First-principles data

[r²SCAN+rVV10] α-cristobalite SiO2(101) with 2.4 OSiMe3 and 2.4 OH per nm², O atom (in a molecule with no bond to the surface; bonded to H and C; donating an H bond to O) of intact adsorbed 2,2,6,6-tetramethyl-3,5-heptanedione (enol), coverage 0.61 per nm² (remark: one of several forms of this termination): O–H bond length = 1.02 Å, O–C bond length = 1.32 Å, H···O distance as donor D in D–H···O = 1.53 Å, vertical distance above the highest heavy atom of the adsorbate-free surface = 0.0 Å
[r²SCAN+rVV10] hydroxylated α-Al2O3 (0001) facet with bridge-bonded OH at a surface concentration of 15.3/nm², surface O atom (bonded to H and 2 Al, and to Al of the adsorbate; level with the adsorbate-free surface's top heavy atom; one of 2 alike) beside the adsorbed product of the step O-H* + Al(OiPr)3 → O-Al(OiPr)2* + iPrOH, 0.73 nm⁻² coverage (remark: the product may have lower forms): O–H bond length = 0.97 Å, shortest O–Al bond = 1.86 Å, longest O–Al bond = 2.10 Å, substrate–adsorbate bond distance d(O–Al) = 2.00 Å
[r²SCAN+rVV10] aminated (001) surface of monoclinic HfO2 with 3.8 bridging NH2 and 3.8 bridging OH groups per nm², surface O atom (bonded to H and 2 Hf; donating an H bond to F; 0.4 Å below the adsorbate-free surface's top heavy atom) beside reacted MoF6 (split into F5Mo (on O) and F (on Hf)), 0.95 nm⁻² coverage (remark: the surface is metastable, as it has a lower form; other products may be lower): O–H bond length = 0.98 Å, shortest O–Hf bond = 2.06 Å, longest O–Hf bond = 2.12 Å, H···F distance as donor D in D–H···F = 1.68 Å
[r²SCAN+rVV10] β-Si3N4(0001) slab terminated by 6.0 OH and 6.0 NH per square nanometer of surface, surface O atom (bonded to H and Si, and to Ga of the adsorbate; donating an H bond to N; level with the adsorbate-free surface's top heavy atom) beside intact adsorbed GaEt3, 0.67 nm⁻² coverage (remark: the surface is metastable, as it has a lower form): O–H bond length = 0.99 Å, O–Si bond length = 1.65 Å, substrate–adsorbate bond distance d(O–Ga) = 2.28 Å, H···N distance as donor D in D–H···N = 1.82 Å